DFT results

* hydroxylated monoclinic HfO2(-111), with 2.3 terminal OH and 2.3 bridging OH per nm², surface Hf atom (bonded to 6 O, and to O of the adsorbate; 1.9 Å below the adsorbate-free surface's top heavy atom) beside the adsorbed product of the step O-W(NtBu)2(NMe2)* + H2O → O-W(NtBu)2(OH)* + HNMe2 (earlier: W(NtBu)2(NMe2)2 binds at O-H and loses NMe2 as HNMe2), coverage 0.76 per nm²: PBEsol ΔSCF on r²SCAN+rVV10 geometries (remark: its lab check passed, but had no case like this; its calibration, in a metal, may not carry over; the product may have lower forms; less sure for a transition metal in a compound) Hf 4f7/2 binding energy (referenced to the vacuum level of the adsorbate-free surface, calibrated to one measured line) 20.92 eV